[PBEsol] LaSc₂Ga₂ [I4/mmm]: bulk elastic modulus = 68 GPa
[BEEF-vdW] HgZn₂CdSSe₃ [Cm], under biaxial strain of +1.5% in the (001) plane: ΔE vs. the undeformed cell = 2.205 meV per atom, average in-plane stress (tensile positive) = 0.955 GPa
[MS-PBEl] Ta₄Pd [Fmmm]: D(E) averaged from about 0.2 eV below to about 0.2 eV above EF = 1.028 states/eV per atom
[rSCAN] ordered Si₀.₅Ge₀.₅ [P-6m2]: atomic volume = 21.4 A^3/atom
[PBEsol] Ag₃TeO₄F [P-43m]: D(E) averaged from about 0.2 eV below to about 0.2 eV above EF = 0.310 states/eV per atom, elastic stiffness constant C11 = 73.78 GPa, elastic stiffness constant C12 = 72.46 GPa, elastic stiffness constant C44 = -4.13 GPa
[PBEsol] ordered Ge₀.₈Si₀.₂ [R3m]: formation enthalpy = 0.01 eV/atom
[r2SCAN+rVV10] MnAsSe4 [P-1]: atomic volume = 22.2 A^3/atom
[LDA] MoNi [Pmma]: formation enthalpy = -0.07 eV/atom